Within r2SCAN+rVV10, HgP4 [P2/m] is found to have a computed energy band gap of 0.0 eV.
Within r2SCAN meta-GGA, Y2ZrH8 [R-3m] is found to have a computed energy band gap of 0.0 eV.
anatase HfO2 [I41/amd] was studied in HSE06 hybrid DFT, where its computed energy band gap equals 6.1 eV. Experimentally, HfO2 (monoclinic, P21/c) has a band gap of 5.8 eV.
Within DD-r2SCANH with spin-orbit coupling, TlSbS2 [C2/c] is found to have a computed energy band gap of 1.4 eV. Measurements on TlSbS2 (P-1) find a band gap of 1.56 eV (300 K, indirect, reflectivity).